First-principles data

## Nd3CuSnSe7 (neodymium copper tin selenide) in P63, hexagonal
r2SCAN+rVV10 results
m*_DOS (electrons): 1.3 m_0
effective DOS Nc (T = 300 K): 3.8e+19 cm⁻³
energy offset of the second conduction band from the first: 0.38 eV
mh: 0.96 m_0
density of states effective mass of holes: 1.8 m_0
Nv at 300 K: 6e+19 cm⁻³

## Rb4InAsCl12 in P4/mmm, tetragonal
r2SCAN+rVV10 results
m*_DOS (electrons): 0.96 m_0
effective DOS Nc (T = 300 K): 2.4e+19 cm⁻³
energy offset of the second conduction band from the first: 3.64 eV
mh: 2.0 m_0
density of states effective mass of holes: 3.2 m_0
Nv at 300 K: 1.5e+20 cm⁻³

## CsLuNiO3 (cesium lutetium nickel oxide) in Cmcm, orthorhombic
r2SCAN+U results
m*_DOS (electrons): 6.1 m_0
effective DOS Nc (T = 300 K): 3.8e+20 cm⁻³
energy separation to the next conduction band of the same spin: 0.00 eV
mh: 3.9 m_0
density of states effective mass of holes: 4.1 m_0
Nv at 300 K: 2e+20 cm⁻³

## CaSi(PO4)2 in C2/m, monoclinic
r2SCAN results
m*_DOS (electrons): 0.54 m_0
effective DOS Nc (T = 300 K): 9.9e+18 cm⁻³
energy offset of the second conduction band from the first: 0.90 eV
mh: 1.8 m_0
density of states effective mass of holes: 3.3 m_0
Nv at 300 K: 1.5e+20 cm⁻³

## KCaSbI6 in P312, trigonal
r2SCAN+rVV10 results
m*_DOS (electrons): 2.6 m_0
effective DOS Nc (T = 300 K): 1.1e+20 cm⁻³
energy offset of the second conduction band from the first: 0.10 eV
mh: 3.8 m_0
density of states effective mass of holes: 10 m_0
Nv at 300 K: 8.1e+20 cm⁻³

## Ba4LaTiNb3O15 in P3m1
r2SCAN results
m*_DOS (electrons): 3.1 m_0
effective DOS Nc (T = 300 K): 1.4e+20 cm⁻³
energy offset of the second conduction band from the first: 0.00 eV
mh: 4.9 m_0
density of states effective mass of holes: 7.7 m_0
Nv at 300 K: 5.3e+20 cm⁻³

## orthorhombic GeTe
r2SCAN+rVV10 results
m*_DOS (electrons): 0.62 m_0
effective DOS Nc (T = 300 K): 1.2e+19 cm⁻³
energy offset of the second conduction band from the first: 0.00 eV
mh: 0.069 m_0
density of states effective mass of holes: 0.18 m_0
Nv at 300 K: 2e+18 cm⁻³
expt.: GeTe (R3m): hole mass = 0.3 m_e (2e+20 carriers per cm³, density-of-states)

## SrCdMnF6 in P42nm
r2SCAN+U results
m*_DOS (electrons): 0.34 m_0
effective DOS Nc (T = 300 K): 5e+18 cm⁻³
energy separation to the next conduction band of the same spin: 1.21 eV
energy of the opposite-spin conduction band minimum above the CBM: 0.27 eV
mh: 7.4 m_0
density of states effective mass of holes: 13 m_0

## superfluorous phase B (Mg10Si3O14F4)
r2SCAN results
m*_DOS (electrons): 0.43 m_0
effective DOS Nc (T = 300 K): 7e+18 cm⁻³
energy offset of the second conduction band from the first: 0.83 eV
density of states effective mass of holes: 26 m_0
Nv at 300 K: 3.3e+21 cm⁻³
energy offset between the first and second valence bands: 0.00 eV

## NaYPuBr6 (sodium yttrium plutonium bromide) in P-31c, trigonal
r2SCAN+rVV10 results
m*_DOS (electrons): 2.0 m_0
effective DOS Nc (T = 300 K): 6.8e+19 cm⁻³
energy separation to the next conduction band of the same spin: 0.00 eV
energy of the opposite-spin conduction band minimum above the CBM: 0.23 eV
density of states effective mass of holes: 24 m_0
Nv at 300 K: 3e+21 cm⁻³

## Ac5As2O10Cl in C2/m, monoclinic
r2SCAN results
m*_DOS (electrons): 0.78 m_0
effective DOS Nc (T = 300 K): 1.7e+19 cm⁻³
energy offset of the second conduction band from the first: 0.40 eV
mh: 5.8 m_0
density of states effective mass of holes: 11 m_0
Nv at 300 K: 9.4e+20 cm⁻³

## LiPuO2 in P21/c
r2SCAN results
m*_DOS (electrons): 2.5 m_0
effective DOS Nc (T = 300 K): 9.7e+19 cm⁻³
energy separation to the next conduction band of the same spin: 0.10 eV
energy of the opposite-spin conduction band minimum above the CBM: 0.28 eV
mh: 28 m_0
density of states effective mass of holes: 17 m_0

## intermetallic KNa2Bi in Fm-3m, cubic
r2SCAN+rVV10 results
m*_DOS (electrons): 0.066 m_0
effective DOS Nc (T = 300 K): 4.2e+17 cm⁻³
energy offset of the second conduction band from the first: 2.34 eV
mh: 0.84 m_0
density of states effective mass of holes: 1.6 m_0
Nv at 300 K: 4.9e+19 cm⁻³

## CsNa2Au3Sb2 (cesium sodium gold antimonide) in R-3m, rhombohedral
r2SCAN+rVV10 results
m*_DOS (electrons): 0.57 m_0
effective DOS Nc (T = 300 K): 1.1e+19 cm⁻³
energy offset of the second conduction band from the first: 0.66 eV
mh: 0.22 m_0
density of states effective mass of holes: 0.49 m_0
Nv at 300 K: 8.7e+18 cm⁻³

## CsK2CdBr5 (cesium potassium cadmium bromide) in I4/mcm, tetragonal
r2SCAN+rVV10 results
m*_DOS (electrons): 0.48 m_0
effective DOS Nc (T = 300 K): 8.2e+18 cm⁻³
energy offset of the second conduction band from the first: 0.97 eV
mh: 3.7 m_0
density of states effective mass of holes: 3.0 m_0
Nv at 300 K: 1.3e+20 cm⁻³

## Cs3SbO3 in P213, cubic
r2SCAN+rVV10 results
m*_DOS (electrons): 10 m_0
effective DOS Nc (T = 300 K): 8.3e+20 cm⁻³
energy offset of the second conduction band from the first: 0.00 eV
mh: 4.1 m_0
density of states effective mass of holes: 7.6 m_0
Nv at 300 K: 5.3e+20 cm⁻³

## Ra4SeS3 in Cmmm, orthorhombic
r2SCAN+rVV10 results
m*_DOS (electrons): 1.1 m_0
effective DOS Nc (T = 300 K): 2.7e+19 cm⁻³
energy offset of the second conduction band from the first: 0.00 eV
mh: 1.1 m_0
density of states effective mass of holes: 3.6 m_0
Nv at 300 K: 1.7e+20 cm⁻³

## LaAg2MnCl8 (lanthanum silver manganese chloride) in P-1, triclinic
r2SCAN+U+rVV10 results
m*_DOS (electrons): 5.7 m_0
effective DOS Nc (T = 300 K): 3.4e+20 cm⁻³
energy separation to the next conduction band of the same spin: 2.95 eV
energy of the opposite-spin conduction band minimum above the CBM: 2.50 eV
mh: 3.3 m_0
density of states effective mass of holes: 2.8 m_0

## CsPu2F7 (cesium plutonium fluoride) in Cmmm, orthorhombic
r2SCAN results
m*_DOS (electrons): 26 m_0
effective DOS Nc (T = 300 K): 3.3e+21 cm⁻³
energy separation to the next conduction band of the same spin: 0.14 eV
separation of the two highest valence bands in the VBM spin channel: 0.01 eV

## intermetallic CeAuSn in P63mc, hexagonal
r2SCAN results
m*_DOS (electrons): 1.2 m_0
effective DOS Nc (T = 300 K): 3.3e+19 cm⁻³
energy separation to the next conduction band of the same spin: 0.10 eV
mh: 0.26 m_0
density of states effective mass of holes: 0.47 m_0
Nv at 300 K: 8.2e+18 cm⁻³

## RbRaNbS4 (rubidium radium niobium sulfide) in P21/m, monoclinic
r2SCAN+rVV10 results
m*_DOS (electrons): 1.8 m_0
effective DOS Nc (T = 300 K): 5.8e+19 cm⁻³
energy offset of the second conduction band from the first: 0.25 eV
mh: 1.9 m_0
density of states effective mass of holes: 4.1 m_0
Nv at 300 K: 2.1e+20 cm⁻³

## RhSi3P3 in P21, monoclinic
r2SCAN results
m*_DOS (electrons): 1.9 m_0
effective DOS Nc (T = 300 K): 6.5e+19 cm⁻³
energy offset of the second conduction band from the first: 0.00 eV
mh: 0.76 m_0
density of states effective mass of holes: 2.2 m_0
Nv at 300 K: 8.2e+19 cm⁻³

## Li2TlBi3S6 (lithium thallium bismuth sulfide) in C2/m, monoclinic
r2SCAN results
m*_DOS (electrons): 0.26 m_0
effective DOS Nc (T = 300 K): 3.3e+18 cm⁻³
energy offset of the second conduction band from the first: 1.06 eV
mh: 0.39 m_0
density of states effective mass of holes: 0.78 m_0
Nv at 300 K: 1.7e+19 cm⁻³

## Mg2HfO4 (magnesium hafnium oxide) in Fd-3m, cubic
r2SCAN results
m*_DOS (electrons): 0.40 m_0
effective DOS Nc (T = 300 K): 6.4e+18 cm⁻³
energy offset of the second conduction band from the first: 1.36 eV
mh: 2.2 m_0
density of states effective mass of holes: 8.4 m_0
Nv at 300 K: 6.1e+20 cm⁻³